Simulation summary

* C18H12As4 [P-1]: RS-DDH (remark: doubtful: the cells may differ in a second way, such as a distortion that only some of them made, so their differences needn't come from the stated change) calculated smallest direct gap 2.252 eV
* CoCu11 [C2/m]: PET-OMat-S (machine-learned potential) formation energy 0.05 eV/atom
* Na2Nb2Se3Te [P3m1, no. 156]: DFT-PBEsol volume 21.1 Å³/atom
* ordered Rb0.5K0.5P3 [I422, no. 97]: DFT-PBEsol formation energy 0.16 eV/atom
* LaZn2GaAl [Imm2], +1% biaxial strain in the (001) plane: MACE-MPA-0 (machine-learned potential) volume 20.3 Å³/atom
* bromoform (CHBr3) [P6_3, no. 173]: HSE06+D3(BJ) calculated smallest direct gap 5.021 eV
* Ag5Al3 [P3m1, no. 156]: PET-OMat-S (machine-learned potential) bulk modulus 84 GPa
* CoNiAl [P3m1, no. 156]: MS-B86bl (remark: doubtful) volume 12.2 Å³/atom
* rock-salt YP [Fm-3m]: DFT-r2SCAN density of states within about 0.2 eV of the Fermi level 0.074 states/eV per atom, shear modulus (Hill average) 64.47 GPa, Young's modulus (Hill average) 156.3 GPa, elastic constant C11 208.0 GPa, elastic constant C12 31.62 GPa, elastic constant C44 52.18 GPa
* In4GaAlN6 [P3, no. 143]: LAK calculated smallest direct gap 1.000 eV
* Zn2PtO4 [Imma, no. 74], Imma order with 46% unlike pairs: RPA@r²SCAN energy relative to the Cmmm order 239.2 meV/atom
* LaFe4Al8 [I4/mmm, no. 139], -0.75% biaxial strain in the (001) plane: r²SCAN+rVV10 calculated band gap 0.00 eV